Compound	Symmetry	System	Functional	Remark	Result
inverse Heusler Mn2CoSi	F-43m	neutral Mn vacancy (next to 4 Mn and 4 Si), 32-atom cell, from the pure elements	LAK	doubtful: it includes the strain energy of another functional's geometry	formation energy E_f -1.9 eV
L12 LaPd3 (111)	-	9.6 Å film	optB88-vdW	-	work function φ 3.7 eV
CSi3 (11-20)	P3m1	11.8 Å film	DFT-LDA	-	density of states within about 0.2 eV of the Fermi energy 0.183 states/eV per atom
MgZn2O3	Cm	neutral magnesium-on-zinc antisite defect (site 3 of 4), 36-atom cell, from the pure elements	DFT-LDA	doubtful: it includes the strain energy of another functional's geometry	formation energy E_f -2.2 eV